SiO2 on (111) silicon (model 2), O atom (bonded to 2 Si at 1.61 to 1.62 Å with an angle of 130°; 4.9 Å into the amorphous SiO2 from the interface) in a stack by HSE06 (remark: one small model of the interface) => ground-state intrinsic atomic orbital charge q_IAO of O -0.94 e
Si(110)/SiO2/HfO2 stack, O atom (bonded to 1 H at 0.97 Å and 2 Hf at 2.08 to 2.10 Å; bonded to the added H; 1.6 Å into the amorphous HfO2 from the SiO2/HfO2 interface nearest the channel's lower face) at interstitial H (charge +1; 1.0 Å into the amorphous HfO2 from the SiO2/HfO2 interface nearest the channel's lower face) in a stack by HSE06 (remark: one small model of the interface) => ground-state intrinsic atomic orbital charge q_IAO of O -0.74 e